r²SCAN-L run on CaTl2Bi2 (P63/mmc, No. 194) finished: electronic DOS in a window of about ±0.2 eV centered on the Fermi energy = 0.260 states/eV per atom
GGA-PBEsol run on Cu6SiGe (Pmm2, No. 25), -2% uniaxial strain along [100] finished: electronic DOS in a window of about ±0.2 eV centered on the Fermi energy = 0.273 states/eV per atom, elastic strain energy = 2.663 meV per atom, uniaxial stress (+ tensile, − compressive) = -3.465 GPa
r²SCAN+rVV10 run on Nb3Co (P4/mmm, No. 123), on the lattice of Nb3Ru finished: electronic DOS in a window of about ±0.2 eV centered on the Fermi energy = 0.742 states/eV per atom, mean Fermi velocity ⟨vF⟩ = 4.844 10⁵ m/s, spin polarization around the Fermi energy = 23.07 %, max. atomic spin moment ms = 1.623 μ_B
GGA-PBEsol run on AgCu2In5 (Cm, No. 8), -1.6% biaxial strain in the (001) plane (remark: doubtful: the k-mesh, or the interpolation on it, may be too coarse) finished: electronic DOS in a window of about ±0.2 eV centered on the Fermi energy = 0.323 states/eV per atom
GGA-PBEsol run on Y2Ni3SnGe4 (P-4m2) finished: electronic DOS in a window of about ±0.2 eV centered on the Fermi energy = 0.326 states/eV per atom
r²SCAN run on Ca2MgCo2 (Immm), on the lattice of Ca2MgRh2 finished: electronic DOS in a window of about ±0.2 eV centered on the Fermi energy = 0.623 states/eV per atom, spin polarization around the Fermi energy = -29.57 %, max. atomic spin moment ms = 1.665 μ_B
r²SCAN+D3(BJ) run on Ga3PAs2 (P-3m1, No. 164), on the lattice of In3PAs2 finished: electronic DOS in a window of about ±0.2 eV centered on the Fermi energy = 0.600 states/eV per atom
rev-vdW-DF2 run on TaAlSi (P3112, No. 151) finished: electronic DOS in a window of about ±0.2 eV centered on the Fermi energy = 0.435 states/eV per atom